Computed values

HSE06 run on MgZr2Rh in P4mm, at 6 GPa (remark: without LO-TO splitting) finished: highest zone-center phonon frequency = 312 cm⁻¹
r2SCAN run on Ag2HgGeS2Te2 in C2, -1.5% uniaxial strain along [010] (remark: without LO-TO splitting) finished: highest zone-center phonon frequency = 357 cm⁻¹
rVV10 run on Ti2Pt2S3Se5 in Pm, +1.5% uniaxial strain along [001] (remark: without LO-TO splitting) finished: highest zone-center phonon frequency = 312 cm⁻¹
PBEsol run on Sr2CaAl3 in No. 123 (remark: without LO-TO splitting) finished: highest zone-center phonon frequency = 229 cm⁻¹
PET-OMat-S (machine-learned potential) run on CdSnAsSb in No. 160 (remark: without LO-TO splitting) finished: highest zone-center phonon frequency = 208 cm⁻¹
MACE-MPA-0 (machine-learned potential) run on Cd3ZnSe3Te in No. 8, -0.75% uniaxial strain along [100] (remark: without LO-TO splitting) finished: highest zone-center phonon frequency = 177 cm⁻¹
SevenNet-0 (machine-learned potential) run on cesium nitrate in No. 155 (remark: without LO-TO splitting) finished: highest zone-center phonon frequency = 1320 cm⁻¹
HSE06 run on Ag2InGaSe2Te2 in No. 5 (remark: without LO-TO splitting) finished: highest zone-center phonon frequency = 227 cm⁻¹
r2SCAN run on Ca2Os2Ge2C in No. 12, +3.6% shear strain between [010] and [001] (remark: without LO-TO splitting) finished: highest zone-center phonon frequency = 936 cm⁻¹
PET-OMAD-S (machine-learned potential) run on Ga4AlN4Sb in No. 160 (remark: without LO-TO splitting) finished: highest zone-center phonon frequency = 668 cm⁻¹
PBEsol run on lanthanum(III) selenide in No. 167 (remark: without LO-TO splitting) finished: highest zone-center phonon frequency = 176 cm⁻¹
PBEsol run on tin dioxide in No. 61, +1.5% biaxial strain in the (001) plane, other dimensions held (remark: without LO-TO splitting) finished: highest zone-center phonon frequency = 673 cm⁻¹ [experimental value: unstrained SnO2 (rutile, P42/mnm): highest zone-centre phonon = 776 cm⁻¹ (B2g Raman)]